scalar-relativistic r2SCAN run on isolated neutral B–Ga atom pair, lowest electronic state found, spin-unrestricted finished: 2M_S at R = 0.8 Å = 2, 2M_S at R = 0.9 Å = 2, 2M_S at R = 1 Å = 2, 2M_S at R = 1.1 Å = 2, 2M_S at R = 1.2 Å = 2, 2M_S at R = 1.3 Å = 2
scalar-relativistic PBE0 run on an isolated pair of neutral Rb and Cs atoms, lowest electronic state found, spin-unrestricted (remark: unlike r2SCAN's) finished: 2M_S at R = 0.6 Å = 4, 2M_S at R = 1.3 Å = 2
scalar-relativistic LDA run on isolated neutral Al–Ir atom pair, lowest electronic state found, spin-unrestricted (remark: unlike r2SCAN's) finished: 2M_S at R = 1.6 Å = 0.00
scalar-relativistic CCSD(T) run on isolated neutral Mo–Ru atom pair, lowest electronic state found, spin-unrestricted (remark: unlike r2SCAN's) finished: 2M_S at R = 0.45 Å = 2, 2M_S at R = 0.5 Å = 2
scalar-relativistic Hartree-Fock run on isolated neutral O–Hf atom pair, lowest electronic state found, spin-unrestricted (remark: unlike r2SCAN's) finished: 2M_S at R = 0.6 Å = 2, 2M_S at R = 0.7 Å = 2, 2M_S at R = 0.8 Å = 2
scalar-relativistic r2SCAN run on isolated neutral Mn–Rh atom pair, lowest electronic state found, spin-unrestricted (remark: spin-contaminated, so the true ground state's may differ) finished: 2M_S at R = 1.8 Å = 4, 2M_S at R = 2 Å = 4
scalar-relativistic MP2 run on isolated neutral C–Sc atom pair, lowest electronic state found, spin-unrestricted (remark: unlike r2SCAN's) finished: 2M_S at R = 0.15 Å = 3, 2M_S at R = 0.2 Å = 1
scalar-relativistic r2SCAN run on isolated neutral Ga–W atom pair, lowest electronic state found, spin-unrestricted finished: 2M_S at R = 1.4 Å = 3, 2M_S at R = 1.5 Å = 3, 2M_S at R = 1.6 Å = 3, 2M_S at R = 1.8 Å = 5, 2M_S at R = 2 Å = 5, 2M_S at R = 2.4 Å = 5
scalar-relativistic r2SCAN run on an isolated pair of neutral F and Hg atoms, lowest electronic state found, spin-unrestricted finished: 2M_S at R = 2 Å = 1
scalar-relativistic r2SCAN run on isolated neutral V–Sb atom pair, lowest electronic state found, spin-unrestricted finished: 2M_S at R = 0.25 Å = 2, 2M_S at R = 0.35 Å = 0.00, 2M_S at R = 0.45 Å = 2, 2M_S at R = 0.5 Å = 0.00, 2M_S at R = 0.6 Å = 0.00, 2M_S at R = 0.7 Å = 0.00
scalar-relativistic LDA run on an isolated pair of neutral Be and Ti atoms, lowest electronic state found, spin-unrestricted (remark: unlike r2SCAN's) finished: 2M_S at R = 0.2 Å = 0.00, 2M_S at R = 0.25 Å = 0.00, 2M_S at R = 1.5 Å = 0.00, 2M_S at R = 1.6 Å = 0.00
scalar-relativistic LDA run on an isolated pair of neutral H and Pb atoms, lowest electronic state found, spin-unrestricted (remark: unlike r2SCAN's) finished: 2M_S at R = 0.8 Å = 1
scalar-relativistic r2SCAN run on isolated neutral Mg–Ba atom pair, lowest electronic state found, spin-unrestricted finished: 2M_S at R = 0.2 Å = 2, 2M_S at R = 0.25 Å = 2, 2M_S at R = 0.3 Å = 2, 2M_S at R = 0.35 Å = 2, 2M_S at R = 0.4 Å = 2, 2M_S at R = 0.45 Å = 2
scalar-relativistic r2SCAN run on isolated neutral P–Re atom pair, lowest electronic state found, spin-unrestricted finished: 2M_S at R = 0.25 Å = 0.00, 2M_S at R = 0.3 Å = 2, 2M_S at R = 0.35 Å = 2, 2M_S at R = 0.4 Å = 0.00, 2M_S at R = 0.45 Å = 0.00, 2M_S at R = 0.5 Å = 0.00
scalar-relativistic r2SCAN run on isolated neutral La–Bi atom pair, lowest electronic state found, spin-unrestricted (remark: spin-contaminated, so the true ground state's may differ) finished: 2M_S at R = 0.7 Å = 2
scalar-relativistic r2SCAN run on an isolated pair of neutral P and Tc atoms, lowest electronic state found, spin-unrestricted finished: 2M_S at R = 0.2 Å = 2, 2M_S at R = 0.25 Å = 2, 2M_S at R = 0.3 Å = 2, 2M_S at R = 0.35 Å = 4, 2M_S at R = 0.4 Å = 0.00, 2M_S at R = 0.45 Å = 0.00